DFT results

With MS-PBEl, we obtain for HoPo in I4/mmm (+3% biaxial strain in the (001) plane) a net spin moment of 0.0 μ_B/atom.
With B1WC, we obtain for RbCuF6 in R-3 a V/N of 15 Å^3/atom.